{"compound": "amorphous InGaZnO4", "system": "Zn atom (bonded to 5 O; to 4 O without the defect; 3.28 Å from the defect) at interstitial H (charge -1; as H on metal; nearest metals In at 1.9 Å, In at 2.0 Å, Zn at 3.3 Å, Zn at 3.3 Å and Ga at 3.3 Å)", "method": "LAK on r2SCAN geometries", "remark": "such values missed their lab check; a learned potential made the glass; usually not the lowest form at this charge", "quadrupole coupling C_Q of ⁶⁷Zn [MHz]": -19.3}
{"compound": "otherwise hydrogen-covered germanium (110) face", "system": "band of the Ge-H stretch of GeH bonded to three Ge (2 modes per cell) at the reacting site after the step GeH4(g) → GeH3* + H* (at two bonded surface atoms (bare Ge and bare Ge)), lateral cell size 1.4 nm²", "method": "PBEsol", "remark": "the product may have lower forms", "mean length of the stretching bonds [Å]": 1.553}
{"compound": "isolated neutral Ni–Sb atom pair", "system": "lowest-energy state found, with respect to the isolated atoms", "method": "scalar-relativistic LDA", "remark": "not checked against measurements", "interaction energy (0.7 Å apart) [eV]": 653.8, "interaction energy (0.8 Å apart) [eV]": 398.8, "interaction energy (0.9 Å apart) [eV]": 249.5, "interaction energy (1 Å apart) [eV]": 154.7, "interaction energy (1.1 Å apart) [eV]": 94.75, "interaction energy (1.2 Å apart) [eV]": 58.02}
{"compound": "amorphous Al2O3 with 7.2 OH per nm²", "system": "dicarbonyl(methylcyclopentadienyl)(nitrosyl)molybdenum adsorbed on a full inhibitor layer of acetic acid (bound by AcOH + OH* → C2H3O2* + H2O; 5.4 per nm²), less one molecule per cell,, 1.11 nm² cell", "method": "ωB97M-V//r2SCAN+rVV10", "remark": "not checked against measurements; one patch of a glass that a learned potential made; the reference layer relaxed to a lower form; the slab has a lower form", "molecular adsorption energy (negative if bound) [eV]": -1.06}
{"compound": "MoBr4 adsorbed on Si-terminated hexagonal MoSi2(10-11)", "method": "r2SCAN+rVV10//rev-vdW-DF2", "remark": "the same calculation in rev-vdW-DF2 missed its lab check on binding energies; the surface itself rearranges", "harmonic free energy of adsorption at 10 Pa (200 °C) [eV]": -1.79, "harmonic free energy of adsorption at 10 Pa (300 °C) [eV]": -1.49, "harmonic free energy of adsorption at 10 Pa (400 °C) [eV]": -1.20}
{"compound": "V_Ru migration along the CsCl-type RuAl Σ3(111)[1-10] STGB", "method": "RPBE", "remark": "not checked against measurements", "segregation energy from the same defect in bulk RuAl (negative if bound) [eV]": -0.64}
{"compound": "amorphous Ga-Zn oxide (Ga:Zn = 1:2)", "system": "Zn atom (neighbours O at 1.90, 1.98 and 2.10 Å; H at 1.68 Å; nearest metal Zn at 2.78 Å; 1.68 Å from the defect) at an O vacancy holding one H (charge 0; as H on metal; the missing O was bonded to 1 Ga and 3 Zn; nearest metals Ga at 2.0 Å, Zn at 2.0 Å, Zn at 2.3 Å, Zn at 2.6 Å and Ga at 3.5 Å)", "method": "LAK on r2SCAN geometries", "remark": "not checked against measurements; a learned potential made the glass; the isotropic part lacks core polarization; this form is never the stable one in HSE06", "isotropic ⁶⁷Zn hyperfine coupling [MHz]": 16.4, "principal ⁶⁷Zn hyperfine value (smallest in size) [MHz]": 14.8, "principal ⁶⁷Zn hyperfine value (middle in size) [MHz]": 15.2, "principal ⁶⁷Zn hyperfine value (largest in size) [MHz]": 19.1}
{"compound": "protolysis reaction MoCl4(g) + CH3CH(CH3)OH(g) → Mo(CH3CH(CH3)O)Cl3(g) + HCl(g)", "method": "transition-state theory with Eckart tunneling on PW6B95-D3(BJ)//ωB97X-D3(BJ)", "remark": "the same calculation in ωB97M-V missed its lab check on rates; overstated, as the saddle lies below the reactants", "log10 of the rate constant in cm³ molecule⁻¹ s⁻¹ (100 °C, high-pressure limit)": -14.5, "log10 of the rate constant in cm³ molecule⁻¹ s⁻¹ (200 °C, high-pressure limit)": -14.5, "log10 of the rate constant in cm³ molecule⁻¹ s⁻¹ (300 °C, high-pressure limit)": -14.5, "log10 of the rate constant in cm³ molecule⁻¹ s⁻¹ (400 °C, high-pressure limit)": -14.5}
{"compound": "clean (110) facet of Mo", "system": "MoO2Cl2 adsorbed on a full inhibitor layer of acetic acid (bound by AcOH → C2H3O* + O* + ½ H2; 3.9 per nm²), lateral cell area: 1.54 nm²", "method": "r2SCAN+rVV10", "shortest distance from the molecule's Mo to an inhibitor's O [Å]": 2.11, "shortest distance from the molecule's O to the surface's Mo [Å]": 2.07, "height of the precursor's Mo above the undisturbed layer's top heavy atom [Å]": -0.4, "net Bader charge of the adsorbed molecule [e]": -0.82}
{"compound": "gas-phase reaction AlH(CH3)Cl → AlCl + CH4", "method": "RPBE//PBE0-D3(BJ)", "remark": "not checked against measurements", "reaction enthalpy at 298 K [kJ/mol]": 40.1}
{"compound": "gas-phase ion-pair formation e⁻ + GeMe2Br2 → GeMe2Br⁺ + Br⁻ + e⁻", "method": "r2SCAN-D4//ωB97X-D3(BJ)", "remark": "not checked against measurements", "thermochemical threshold energy at 0 K [eV]": 7.21}
{"compound": "α-cristobalite SiO2(101) surface with 4.9 single silanol groups per nm²", "system": "adsorbed product of the step Ga-O-H* + Hf(NMe2)4 → Ga-O-Hf(NMe2)3* + HNMe2 (earlier: GaMe3 binds at O-H and loses Me as CH4, then H2O replaces the grafted group's Me with OH, releasing CH4 (twice)), coverage 0.61 × 10¹⁴ cm⁻²", "method": "r2SCAN on r2SCAN+rVV10 geometries", "remark": "the product may have lower forms", "shift of the vacuum level by the adsorbate (relative to the adsorbate-free surface) [eV]": -0.63}
{"compound": "Si dangling bond back-bonded to three N atoms near the interface of Si3N4 on the polar faces of Al0.25Ga0.75N", "system": "1.0 Å into the amorphous Si3N4 from interface 2, the N face, (000-1), of Al0.25Ga0.75N against Si3N4, total charge 0, reaction: among the atoms of Si• + HCl, a step that breaks N-Si and Si-H and forms N-H and Si-Cl", "method": "r2SCAN+rVV10", "remark": "one path at one site in one model; a more direct path may be much lower; not checked against measurements", "energy of the transition state relative to the neutral dangling bond alone and HCl in the gas [eV]": 0.79}
{"compound": "Ru(10-10) with one Ru atom 3.0 Å below the surface replaced by Hf", "method": "rev-vdW-DF2", "height of Hf above the clean surface's top atoms [Å]": -2.97, "displacement of Hf from the lattice site [Å]": 0.03, "distance from Hf to the nearest Ru [Å]": 2.69, "Bader charge of Hf [e]": 1.42, "largest displacement of a host atom [Å]": 0.09}
{"compound": "Si solute at the Σ3 (111)[1-10] STGB in fcc Ir", "system": "1 solute atom per 0.77 nm²", "method": "r2SCAN", "remark": "only its sign was checked against measurements", "Rice-Wang change in the work of separation per solute atom (negative if embrittling) (solute left where the cleavage finds it) [eV]": -0.60, "change in the work of separation per area (solute left where the cleavage finds it) [J/m²]": -0.13}
{"compound": "wurtzite-type Al0.67Sc0.33N substituted with beryllium on 6.25% of the cation sites and compensating nitrogen vacancies on 2.08% of the nitrogen sites", "system": "fully relaxed, single Al29Sc16Be3N47 SQS, single domain", "method": "r2SCAN+rVV10", "remark": "not checked against measurements", "elastic constant C11 [GPa]": 276, "elastic constant C12 [GPa]": 128, "elastic constant C13 [GPa]": 116, "elastic constant C33 [GPa]": 196, "elastic constant C44 [GPa]": 89}
{"compound": "In_Si defect 3.5 Å beneath the Ni-terminated (100) surface of δ-Ni2Si", "system": "axes chosen so that b < a < c", "method": "rev-vdW-DF2", "remark": "this method missed its lab check on pure metals; the clean slab may be magnetic", "substitution energy (In taken from gaseous InH3 minus 3/2 H2, Si returned to solid Si) [eV]": -0.18}
{"compound": "cubic Al", "space_group": "Fm-3m, #225", "system": "step along [010] on the (100) surface, unreconstructed, monatomic step, from vicinal (401), terrace width 8.0 Å", "method": "r2SCAN+rVV10 on rescaled PBEsol geometries", "remark": "rough, as it depends on the slab's thickness; such dipoles came out smaller than the few measured ones", "step dipole moment per period (positive if it lowers the work function) [D]": 0.051}
{"compound": "In-Ga-Zn oxide (amorphous, 4:2:3 metal atomic ratio)", "system": "O atom (bonded to 1 Ga and 3 Zn; to 1 Ga and 2 Zn without the defect; 3.17 Å from the defect) at an O vacancy (charge 0; the missing O was bonded to 1 In, 1 Ga and 1 Zn; nearest metals Ga at 1.6 Å, Zn at 1.7 Å, In at 2.3 Å, In at 3.0 Å and Zn at 3.1 Å)", "method": "LAK on r2SCAN geometries", "remark": "such values missed their lab check; a learned potential made the glass; the sign means little, as η is near 1", "quadrupole coupling C_Q of ¹⁷O [MHz]": -2.86}
{"compound": "hydrolysis of the Si–O bond in the SiO2 cluster model Si(OH)3-OSi(OH)3 by H2O in aqueous solution", "system": "associative mechanism, in pure water, 2 extra water molecules treated explicitly", "method": "LC-ωPBE-D3(BJ)/SMD//B3LYP-D4", "remark": "this method missed its lab check; the change with temperature is unreliable", "log10 of the Eyring rate per bond in s⁻¹ (80 °C, in pure water)": -2.1, "log10 of the Eyring rate per bond in s⁻¹ (160 °C, in pure water)": -1.3}
{"compound": "monoclinic HfO2", "system": "S-for-O substitution (SO), at the O site with 3 Hf neighbors (average distance 2.08 Å), spin moment 1 μB in the +1 charge state and 0 μB in the 0 charge state", "method": "r2SCAN", "remark": "it has rearranged away from the named sites; one charge is never the lowest (negative U); the host also self-traps holes; such energies were too low in their lab check", "vertical photoionization energy (hole release from charge +1) [eV]": 2.11}
{"compound": "an O vacancy with added 2 H near the interface of amorphous Al2O3 on amorphous SiO2", "system": "1.2 Å into the amorphous Al2O3 from interface 1", "method": "HISS", "remark": "one site in one model; a metastable level in HSE06; the defect moves or rebonds away from this site; a nearby site is lower; a lower state of another sort isn't counted; the same calculation in HSE06 missed its lab check", "transition level above valence band of amorphous Al2O3 (+1/0) [eV]": 2.11}
{"compound": "layered hexagonal (held flat) Al0.75Sc0.25N with Ga on 8.33% of the cation sites", "system": "clamped to the wurtzite phase's (0001) plane at +3% biaxial strain, one quasi-random Al32Sc12Ga4N48 cell", "method": "r2SCAN+rVV10", "effective coordination number of N": 4.2, "mean bond length of N [Å]": 1.957}
{"compound": "adsorbed SiHCl2 on the silicon-terminated (111) surface of CoSi2 already bearing 5.4 SiCl per square nanometer", "system": "simulation cell of 1.12 nm² in the surface plane", "method": "optB88-vdW//rev-vdW-DF2", "remark": "the same calculation in rev-vdW-DF2 missed its lab check on clean surfaces", "formation energy (against HCl(g), SiH4(g) and H2(g)) [eV]": -2.37, "change in adsorption energy from the clean surface (positive if weaker) [eV]": 0.28}